Computed values

Q: What does DFT-PBEsol give for orthorhombic CuFe3 in Cmcm?
A: The average volume per atom is 11 Å³/atom.